Simulation summary

DFT-r2SCAN predicts that a Ga atom (bonded to 5 O; 3.18 Å from the defect) at an O vacancy (charge +2; the missing O was bonded to 2 In and 1 Ga; nearest metals Ga at 2.4 Å, In at 2.5 Å, In at 2.5 Å, Ga at 3.0 Å and Zn at 3.1 Å) in amorphous InGaZnO4 (remark: such values missed their lab check; a learned potential made the glass) has a C_Q(⁷¹Ga) of 5.2 MHz and a η (EFG) of 0.46.
DFT-r2SCAN gives a Ga atom (bonded to 4 O; to 5 O without the defect; 2.62 Å from the defect) at an O vacancy (charge 0; the missing O was bonded to 3 Ga; nearest metals Ga at 1.5 Å, Ga at 1.7 Å, Ga at 2.6 Å, Ga at 3.4 Å and Zn at 3.4 Å) in amorphous mixed oxide of indium, gallium and zinc in the atomic proportions 1:2:1 (remark: such values missed their lab check; a learned potential made the glass) a C_Q(⁷¹Ga) of -13.7 MHz and a η (EFG) of 0.61.
DFT-r2SCAN predicts that a Ga atom (bonded to 4 O and 1 H; to 5 O without the defect; 1.73 Å from the defect) at an O vacancy holding one H (charge +1; as H on metal; the missing O was bonded to 3 Ga; nearest metals Ga at 1.7 Å, Ga at 1.8 Å, Ga at 2.4 Å, Ga at 3.0 Å and Ga at 3.1 Å) in amorphous Ga2O3 (remark: such values missed their lab check; a learned potential made the glass; includes a lasting rearrangement of the glass) has a C_Q(⁷¹Ga) of 20.9 MHz and a η (EFG) of 0.84.
DFT-r2SCAN gives a Ga atom (bonded to 5 O; 3.47 Å from the defect) at an O vacancy (charge +2; the missing O was bonded to 3 In and 1 Ga; nearest metals Ga at 2.0 Å, In at 2.3 Å, In at 2.5 Å, In at 2.7 Å and In at 3.3 Å) in amorphous indium gallium oxide with an atomic In:Ga ratio of 1:1 (remark: such values missed their lab check; a learned potential made the glass) a C_Q(⁷¹Ga) of 17.2 MHz and a η (EFG) of 0.78.
HSE06 on r2SCAN geometries gives a Ga atom (bonded to 4 O; 2.68 Å from the defect) at interstitial H (charge +1; as a hydroxyl; nearest metals Ga at 2.3 Å, Ga at 2.6 Å, Ga at 2.6 Å, Ga at 2.7 Å and Ga at 2.9 Å) in amorphous In-Ga oxide (In:Ga = 1:5) (remark: such values missed their lab check; a learned potential made the glass) a C_Q(⁷¹Ga) of 19.8 MHz.
HSE06 on r2SCAN geometries predicts that a Ga atom (bonded to 4 O; 3.65 Å from the defect) at interstitial H (charge -1; as a hydroxyl; nearest metals Ga at 2.4 Å, Zn at 2.5 Å, Zn at 2.5 Å, Zn at 2.7 Å and Ga at 2.7 Å) in amorphous In-Ga-Zn oxide (In:Ga:Zn = 1:3:2) (remark: such values missed their lab check; a learned potential made the glass; metals trap two of the electrons, and in HSE06 such forms are almost never as stable as charge +1; includes a lasting rearrangement of the glass) has a C_Q(⁷¹Ga) of 13.3 MHz.
r2SCAN with semicore states predicts that a Ga atom (bonded to 4 O at 1.83 to 1.88 Å) in amorphous In-Ga-Zn oxide (In:Ga:Zn = 3:1:1) (defect-free, quenched sample 2) (remark: such values missed their lab check; a learned potential made the glass) has a C_Q(⁷¹Ga) of 22.4 MHz.
DFT-r2SCAN predicts that a Ga atom (bonded to 4 O; 3.69 Å from the defect) at an O vacancy (charge 0; the missing O was bonded to 2 Ga and 1 Zn; nearest metals Ga at 1.5 Å, Ga at 1.8 Å, Ga at 3.2 Å, Zn at 3.3 Å and Zn at 3.4 Å) in amorphous mixed oxide of indium, gallium and zinc in the atomic proportions 1:1:2 (remark: such values missed their lab check; a learned potential made the glass; includes a lasting rearrangement of the glass) has a C_Q(⁷¹Ga) of 12.1 MHz and a η (EFG) of 0.57.
LAK on r2SCAN geometries gives a Ga atom (bonded to 4 O; 2.98 Å from the defect) at interstitial H (charge -1; as H on metal; nearest metals In at 1.8 Å, Ga at 1.8 Å, Zn at 2.8 Å, Ga at 3.0 Å and In at 3.1 Å) in amorphous mixed oxide of indium, gallium and zinc in the atomic proportions 2:3:1 (remark: such values missed their lab check; a learned potential made the glass; usually not the lowest form at this charge; the sign means little, as η is near 1) a C_Q(⁷¹Ga) of -19.9 MHz.
LAK on r2SCAN geometries predicts that a Ga atom (with a share of the trapped electrons; neighbours O at 1.86, 1.87 and 1.90 Å; nearest metal Ga at 2.42 Å; 2.09 Å from the defect) at an O vacancy (charge 0; the missing O was bonded to 4 Ga; nearest metals Ga at 1.8 Å, Ga at 2.1 Å, Ga at 2.3 Å, Ga at 2.3 Å and Ga at 3.2 Å) in amorphous indium gallium oxide with an atomic In:Ga ratio of 1:2 (remark: such values missed their lab check; a learned potential made the glass) has a C_Q(⁷¹Ga) of 10.2 MHz and a η (EFG) of 0.14.